Calculated properties

tetragonal CHN (I4mm), at 2 GPa
functional: HSE06+D3
remark: without LO-TO splitting
highest optical phonon frequency at Γ: 3197 1/cm

Nb3Al2Mo3 (Immm)
functional: MACE-MPA-0 (machine-learned potential)
remark: without LO-TO splitting
highest optical phonon frequency at Γ: 300 1/cm

MoWO6 (P4mm), -1% biaxial strain in the (001) plane
functional: GGA-PBEsol
remark: without LO-TO splitting
highest optical phonon frequency at Γ: 1042 1/cm

hexagonal SnZn2F6 (P-62m)
functional: SevenNet-0 (machine-learned potential)
remark: without LO-TO splitting
highest optical phonon frequency at Γ: 417 1/cm

orthorhombic InGa3As2Sb2 (Pmm2)
functional: PET-OMat-S (machine-learned potential)
remark: without LO-TO splitting
highest optical phonon frequency at Γ: 225 1/cm

tetragonal Hg4SSe2Te (P4mm)
functional: GGA-PBEsol
remark: without LO-TO splitting
highest optical phonon frequency at Γ: 195 1/cm

rhombohedral Rb2K2ZnP2 (R-3m)
functional: PET-OMat-S (machine-learned potential)
remark: without LO-TO splitting
highest optical phonon frequency at Γ: 394 1/cm

Sn3Sb2Se6 (P-31m)
functional: PET-MAD-S 1.6 (machine-learned potential)
remark: without LO-TO splitting
highest optical phonon frequency at Γ: 179 1/cm